compound  system  method  remark  result
otherwise clean Si(001)-2×1  reaction AsH* → As* + H* (decomposition of an adsorbed fragment; the group's H moves to a surface Si atom that is three or more bonds from its site) bridging neighbouring atoms of two dimers in one row (Si and Si), 2.36 nm² cell  rev-vdW-DF2//r2SCAN+rVV10  r2SCAN+rVV10 missed its lab check on barriers; the path was followed in a higher electronic state; the reference surface relaxed to a lower form  ΔE‡ 1.10 eV; energy barrier of the reverse step 1.79 eV
amorphous SiO2 surface bearing 4.1 OH groups per nm²  reaction O-[C4H12NSi]* + Hf(OtBu)4 → O-Hf(OtBu)3* + [C4H12NSi]OtBu (Hf(OtBu)4 = tetrakis(tert-butoxo)hafnium) at a full inhibitor layer of bis(dimethylamino)dimethylsilane (bound by SiMe2(NMe2)2 + H* → SiC4H12N* + C2H7N; 2.1 per nm²), surface cell area 1.45 nm²  rev-vdW-DF2//r2SCAN+rVV10  not checked against measurements; crowded by its periodic images; one patch of a glass that a learned potential made; the slab has a lower form  activation energy E_a referenced to the adsorbed state 3.22 eV
Si0.5Ge0.5(001)-(2×1) at the Si in-plane lattice parameter (ε = −2.0%), otherwise clean  reaction PH2* → PH* + H* (decomposition of an adsorbed fragment; the group's H moves to a surface Si atom that is two bonds from its site, and its P atom bonds to a surface Ge atom that is two bonds from its site) at the two atoms of one dimer (Si-PH2 and Si-H), 2.36 nm² supercell  HSE06-D3(BJ)//r2SCAN+rVV10  r2SCAN+rVV10 missed its lab check on barriers; a state with two lone dangling bonds may have a lower, spin-polarized form; one random arrangement of the alloy; the reference surface relaxed to a lower form  ΔE‡ 1.07 eV; energy barrier of the reverse step 0.82 eV